LC-ωPBE-D3(BJ)/SMD//B3LYP-D4 run on the aqueous cleavage of the Si-Si bond of Si(OH)2-Si on an edge of a ten-atom cage cut from silicon and capped with H, as on a (100) face (a cluster model of silicon) by HF2⁻, 3 further explicit waters, etchant at 1 mol/L, associative path (remark: this method missed its lab check) finished: ΔG‡(25 °C, largest rise from reactants or any earlier minimum) = 59.8 kJ/mol, log10 of the reaction rate per bond in 1/s from the Eyring equation at 25 °C with 1 M etchant = 2.3
HSE06 run on zinc-blende SiGe (F4̄3m), substitutional S on the Si site (SSi), atomically ordered alloy, global-minimum geometry for each charge state q (remark: not checked against measurements) finished: defect relaxation volume in charge state +2 at EF = E_VBM = 4.4 Å^3, Ω_rel for q = +2 with EF at the conduction-band minimum = -1.3 Å^3, linear strain dependence of the formation energy under in-plane biaxial tension on (001), defect charge +2, Fermi level pinned at the valence band edge = -30 meV/%, formation energy strain slope, uniaxial tension ∥ [110], q = +2, EF − E_VBM = 0 = -14 meV/%
r²SCAN+rVV10 run on polar orthorhombic (Pca21) Hf0.5Zr0.5O2 with Nd on 18.8% of the cation sites and compensating vacancies on 4.69% of the O sites, stress-free, one quasi-random Hf13Zr13Nd6O61 cell (remark: the polar phase is strongly distorted) finished: volume per cation = 35.02 Å^3, d_polar, anion average, referenced to fluorite sites = 0.161 Å
PBEsol run on intergranular diffusion of carbon along the Σ3(111)[11̄0] symmetrical tilt boundary of bcc niobium (remark: the same calculation in r2SCAN missed its lab check; a lower structure of the clean boundary exists) finished: energy of the segregated solute minus that at its most stable site in bulk Nb = -0.56 eV
HSE06-D3(BJ)//r²SCAN+rVV10 run on amorphous HfO₂ surface with an OH density of 6.7 nm⁻², reaction C4H10O3P* + H2O → BuPO3H2 + OH* at a full inhibitor layer of butylphosphonic acid (bound by BuPO3H2 + OH* → PC4H10O3* + H2O; 3.3 per nm²), simulation cell cross-section 1.19 nm² (remark: r2SCAN+rVV10 missed its lab check on layers' densities and losses; includes a rearrangement of the surface; one patch of a glass that a learned potential made; the saddle may be that of another motion) finished: surface reaction barrier starting from the adsorbed state = 0.97 eV
CCSD(T)//ωB97X-D3(BJ) run on gas-phase dissociative electron attachment e⁻ + Sn(OtBu) → Sn + OtBu⁻ (remark: not checked against measurements; an atom's spin-orbit lowering may be too small) finished: thermodynamic threshold energy at 0 K = 1.42 eV
HSE06 on r²SCAN+rVV10 geometries run on t-BaTiO₃ with V_O at the 180° DW on (100), pseudomorphic to SrTiO₃, q = +2, defect coordinates (0, 0.5, 0.5) referred to the non-polar parent structure, defect coverage of one per 65 Å² of wall, planar wall displacement (remark: not checked against measurements; may not be converged with the cell's length) finished: domain-wall motion barrier without the defect, for the same wall area = 0.413 eV
r²SCAN+rVV10 run on wurtzite AlN doped with 33.3% Y on the cation sites, (0001) film, biaxial strain ε = -3%, one quasi-random cation arrangement in an Al₃₂Y₁₆N₄₈ cell (remark: this method missed its lab check) finished: kt² = 5.6 %
harmonic transition-state theory on RPBE//rev-vdW-DF2 run on dissociation of adsorbed SiH₃F into adsorbed SiH₃ and F on Ir(211) (remark: the path may rise further; it probably has a faster way to split; only an estimate, as no saddle converged; a reactant or product has no intact minimum; further bonds break past the saddle) finished: log10 of the probability of reaction per surface impingement from the gas at 300 °C = -7.6
r2SCAN run on amorphous InGaZnO4, Ga atom (bonded to 5 O; 2.46 Å from the defect) at interstitial H (charge -1; as a hydroxyl; nearest metals Zn at 2.4 Å, Ga at 2.5 Å, Ga at 2.7 Å, Zn at 2.9 Å and Zn at 2.9 Å) (remark: not checked against measurements; a learned potential made the glass; it may ionize in a larger cell; metals trap two of the electrons, and in HSE06 such forms are almost never as stable as charge +1; without the cell's charged background, about 0.2 eV higher per unit of positive charge; with the core hole its sign may differ) finished: initial-state contribution to the Ga 1s binding energy shift from the average over Ga atoms in the defect-free film = -0.05 eV, defect-induced initial-state shift in the Ga 1s binding energy of the same atom = -0.16 eV
PBE0-D3(BJ) run on gas-phase reaction HfCl3(NiPr2) → HfCl3 + NiPr2 finished: interatomic distance from hafnium to the nitrogen atom of the leaving ligand in the reactant = 1.965 Å, cumulative Wiberg-Mayer bond order of the leaving ligand to the remaining fragment = 1.13, relaxed bond stiffness (inverse compliance) of the bond being cleaved = 387 N/m, Q_Bader(L), L = leaving ligand, reactant geometry = -0.46 e, electronic bond dissociation energy without fragment relaxation = 447 kJ/mol
r²SCAN+rVV10//rev-vdW-DF2 run on reaction Mo(Cp)* → Mo* + (Cp)* on Mo(110) precovered with 10.7 O per nm², cell cross-section 1.12 nm^2 (remark: the same calculation in rev-vdW-DF2 missed its lab check on clean surfaces' barriers; the layer has a lower arrangement that the search missed; the saddle has no imaginary mode on a rigid slab; the layer rearranges into a higher form than its reference, and a lower one may exist; DFT didn't follow the whole path) finished: energy barrier for the surface reaction from the adsorbed initial state = 2.84 eV
optB88-vdW//r²SCAN+rVV10 run on amorphous MoO3 with 4.1 OH per nm² (a model of molybdenum's native oxide), MoCl5 adsorbed on a full inhibitor layer of 3-hexyne (bound by hexyne + H* → C6H11*; 2.7 per nm²), 1.46 nm² cell (remark: not checked against measurements; one patch of a glass that a learned potential made) finished: E_ads of the molecule (negative = bound) = -0.95 eV
r²SCAN+rVV10 run on Br adsorbed on clean Ge(100)-p(2×2) with tilted dimers, 9.4 atoms/nm², 1.28 nm^2 surface supercell (remark: a rebuilt layer, which a real surface needn't reach) finished: mean net atomic charge (Bader) of added Br with 1 Ge neighbors = -0.42 e, average Br–Ge distance for added Br with 1 bonded Ge neighbours = 2.317 Å
ωB97X-D3(BJ) run on gas-phase oxidative addition Ru(acac)2(CO) + H2 → RuH2(acac)2(CO), acac: acetylacetonate (remark: a species has a lower, rearranged form) finished: change in entropy from reactants to products at 298 K and 1 bar = -119.3 J/(mol K), zero-point energy correction to the reaction enthalpy = 16.7 kJ/mol
PBE0-D3(BJ) on r²SCAN+rVV10 geometries run on organosilicate glass (SiCOH) with two methyl groups to three Si (modelled as Si27C18O45H54), reaction Si-O + HF → Si-F + H-O of one molecule with one Si-O bond, at one 1.61 Å bond picked as typical, with the attacked Si bonded to 4 O, and the leaving O to 2 Si at an angle of 145° to the bond (remark: the glass is a bond-switching model; the highest of 2 saddles) finished: theoretical supercell bandgap at the Γ point in the transition state = 7.96 eV
r²SCAN+rVV10 run on rearranged form of amorphous Si3N4 with F and NH, after replacing 3.4 N per nm² by 3 F each, 1.16 nm^2 surface supercell (remark: a rebuilt layer, which a real surface needn't reach; one patch of a glass that a learned potential made) finished: broken backbonds per supercell = 5
rev-vdW-DF2 run on hydroxylated α-cristobalite SiO₂(101) (single silanols, 4.9 OH/nm²), band of the O-H stretch of OH bonded to Si (one mode per cell) at the reacting site after the step O-H* + MoOCl4 → O-MoOCl3* + HCl, supercell cross-section 1.6 nm² (remark: such values missed their lab check in r2SCAN+rVV10; the product may have lower forms) finished: vibrational frequency in the harmonic approximation = 3677 cm^-1
r2SCAN run on baddeleyite (ZrO₂), substitutional Mo on the Zr site (MoZr), in the q = +2 charge state finished: average partial charge from Bader analysis of 4 zirconium atoms 3.5 Å away from the defect center = 2.67 e, average partial charge from Bader analysis of 2 zirconium atoms 3.6 Å away from the defect center = 2.67 e, q_Bader(O) for one atom 3.7 Å from the defect center = -1.29 e, q_Bader(Zr) for one atom 4.0 Å from the defect center = 2.67 e, q_Bader(O) for one atom 4.4 Å from the defect center = -1.35 e
DD-PBE0 run on hydrogen-occupied oxygen vacancy (one H) in a-In-Ga-Zn-O, metal atomic ratio In:Ga:Zn = 1:4:1 (remark: a learned potential made the glass; not checked against measurements) finished: σ of the lowest single-hop energy barrier over sites, metal-bound H → hydroxyl, charge +1 = 0.16 eV, standard deviation of the easiest single hop's barrier height over sites, for H hopping from metal to metal in charge state +1 = 0.76 eV
r²SCAN+rVV10 run on tetragonal (P42/nmc) phase of HfO₂ doped with Dy on 12.5% of cation sites, with 3.12% of the O sites vacant for charge compensation, zero pressure, one Hf₂₈Dy₄O₆₂ SQS (remark: the tetragonal cell is distorted, and is tetragonal only on average; the cell is held, and may deform if free) finished: effective polar phonon frequency ω_eff = 230 cm^-1
ωB97M-V//ωB97X-D3(BJ) run on gas-phase dissociation WCl5(NHMe)⁺ → WCl4(NHMe)⁺ + Cl (remark: not checked against measurements; the ion is at best metastable) finished: fragmentation energy at 0 K = 1.20 eV
ωB97M-V//ωB97X-D3(BJ) run on gas-phase dissociative electron attachment e⁻ + BH(NEt2) → BH + NEt2⁻ (remark: not checked against measurements) finished: thermodynamic threshold energy at 0 K = 3.85 eV
r²SCAN+rVV10//rev-vdW-DF2 run on reaction Ta(N(CH3)2)(NH2)* + H* → Ta(NH2)* + HN(CH3)2* on N-terminated ε-TaN(10-11) (remark: the same calculation in rev-vdW-DF2 missed its lab check) finished: Ea relative to separately adsorbed reactants = 2.43 eV
ωB97M-V//ωB97X-D3(BJ) run on gas-phase dissociative ionization e⁻ + SiI(NMe2) → Si(NMe2) + I⁺ + 2 e⁻ (remark: not checked against measurements) finished: thermodynamic threshold energy at 0 K = 13.34 eV
r2SCAN run on C (Fd-3m), in biaxial tension in (100), equal strains in the plane, free along its normal finished: perpendicular strain ε⊥ at an in-plane biaxial strain of 12% = -2.4 %, perpendicular strain ε⊥ at an in-plane biaxial strain of 14% = -2.7 %, perpendicular strain ε⊥ at an in-plane biaxial strain of 16% = -3.1 %, perpendicular strain ε⊥ at an in-plane biaxial strain of 18% = -3.4 %, perpendicular strain ε⊥ at an in-plane biaxial strain of 20% = -3.9 %, perpendicular strain ε⊥ at an in-plane biaxial strain of 22% = -4.5 %
LC-ωPBE-D3(BJ)/SMD//B3LYP-D4 with no outer waters run on aqueous conversion of [Zn(C4H2O4)(H2O)5] (octahedral, singlet, ligand bound by 1 carboxyl O) to [Zn(C4H2O4)(H2O)4] (trigonal bipyramidal, singlet, ligand bound by 1 carboxyl O), balanced by liquid water; ligand, in any protonation state: maleate (remark: not checked against measurements) finished: standard-state Gibbs free energy change (25 °C) = 5.4 kJ/mol
LC-ωPBE-D3(BJ)/SMD//B3LYP-D4 run on aqueous reaction of water with the GeSn model cluster GeF₃-SnH₃ that breaks the Ge–Sn bond, pure water, 3 explicit water molecules added, via the associative pathway (remark: this method missed its lab check) finished: ΔG‡(25 °C, largest rise from reactants or any earlier minimum) = 181.1 kJ/mol, log10(k_Eyring/s⁻¹) per bond at 25 °C in pure water = -18.9
rev-vdW-DF2 on r²SCAN+rVV10 geometries run on amorphous SiOₓ with x = 1.75 (modelled as Si40O70), reaction Si-O + H2O → Si-OH + H-O of one molecule with one Si-O bond, at one 1.64 Å bond picked for a low transition state and for a low product, with the attacked Si bonded to 3 O and 1 Si, and the leaving O to 2 Si at an angle of 139° to the bond (remark: barely checked against measurements; the glass is a bond-switching model; probably about 0.2 eV too low, to judge by coupled cluster on molecules) finished: saddle-point energy (isolated molecule + pristine glass taken as zero) = 0.54 eV, reaction barrier measured from the molecule's most stable state beside the bond = 0.87 eV
r²SCAN+rVV10 run on otherwise H-passivated (110) surface of Si, band of the Si-H stretch of SiH bonded to three Si (one mode per cell) at the reacting site after the step SiH3* → SiH* + H2(g) (at two bonded surface atoms (Si-SiH3 and Si-H)), supercell cross-section 1.3 nm² (remark: not checked against measurements; this method's intensities are noisy on Si and Ge, and weak ones by twofold or more; the product may have lower forms) finished: absolute IR intensity A per cell (E-field perpendicular to the surface) = 5.7 km/mol
RPBE//rev-vdW-DF2 run on dissociation of adsorbed CH₃CHCO into adsorbed CH₂CHCO and H on Co(0001) (remark: not checked against measurements) finished: ΔEr (each adsorbed species calculated separately) = 0.00 eV
PBEsol run on tetragonal Ta₂Si (I4/mcm), complex of one Ta atom on an Si site and one Si vacancy (remark: the same calculation in r2SCAN missed its lab check on diffusion in compounds) finished: effective energy of formation of the defect at 300 °C, stoichiometric crystal = 4.91 eV